Calculations on ordered Zr0.25Ti0.75O2 (C222, #21) (under uniaxial strain of -0.8% in the [001] direction) with DFT (PBE) yield a strain energy E_s of 0.394 meV per atom and a tension-positive uniaxial stress of -1.168 GPa.
Calculations on ordered Hf0.5Zr0.5N (P4/mmm, #123) with DFT (PBE) yield a theoretical density of 10.39 g/cc, a mean nearest-neighbor separation of 2.282 Å, an a of 3.227 Å, a lattice parameter c of 4.569 Å and a mean bond length between the Zr site and its 6 nearest neighbours of 2.283 Å.